Simulation summary

formula  symmetry  case  theory  calculated band gap [eV]
PNO2F6  C2/m  +1% biaxial strain in the (001) plane  rev-vdW-DF2  3.23